Y7Hf (Fm-3m) by r2SCAN meta-GGA → d_NN(Y–Hf) 3.56 Å, smallest yttrium–yttrium separation d_min 3.56 Å